Computed values

PdMn$_2$Sc$_3$Ge$_3$(010) (Amm2) (22.5 Å thick) was studied in vdW-DF2 (remark: not the ground state), where its net magnetic moment equals 0.5 μB per atom.